Simulation summary

compound & space group & case & functional & remark & substitutional energy [eV] \\
\hline
CaCu2O3 & Pmmn & Pb substituting for Cu, 1 in 16 & HSE & doubtful: it includes the strain energy of another functional's geometry & 0.1 \\
LN-type ZnTiO$_{3}$ & - & $\mathrm{Mg_{Zn}}$, 1 out of 8 & HSE & doubtful: it includes the strain energy of another functional's geometry & -2.8 \\
BaAuO2 & P63/mmc & F substituting for O, 1 in 16 & GGA-PBEsol & - & -2.1 \\
Mg$_{3}$Gd & Fm-3m & $\mathrm{Ca_{Gd}}$, 1 out of 8 & GGA-PBEsol & not the ground state & 0.0 \\
chalcopyrite ZnSiN$_{2}$ & - & $\mathrm{Li_{Zn}}$, 1 out of 8 & MACE-MPA-0 (machine-learned potential) & - & -0.4 \\
CsKZnSn & P2$_{1}$/m & $\mathrm{Ge_{Sn}}$, 1 out of 8 & TM & doubtful: it includes the strain energy of another functional's geometry & 0.2 \\
MgAl$_{2}$Se$_{4}$ & I-42m & $\mathrm{Cl_{Se}}$, 1 out of 20 & PET-OMat-S (machine-learned potential) & - & 0.0 \\
In$_{3}$N$_{2}$P & Cmc2$_{1}$ & $\mathrm{Ti_{In}}$ (site 3 of 3), 1 out of 12 & r²SCAN & - & -1.8 \\
tetragonal zircon BiVO4 & I41/amd & Y substituting for V, 1 in 6 & mBEEF & doubtful: it includes the strain energy of another functional's geometry & 2.7 \\
Ni$_{5}$Al$_{3}$ & Cmmm & $\mathrm{Pd_{Ni}}$ (next to 6 Al and 6 Ni), 1 out of 20 & r2SCAN+rVV10 & - & -0.2 \\
stannite Cu$_{2}$ZnGeSe$_{4}$ & I-42m & $\mathrm{Te_{Cu}}$, 1 out of 10 & HSE & doubtful: it includes the strain energy of another functional's geometry & 3.1 \\
TaMo8 & I4/mmm & Pb substituting for Mo (next to 6 Mo and 2 Ta), 1 in 24 & optB88-vdW & doubtful: it includes the strain energy of another functional's geometry & 3.0 \\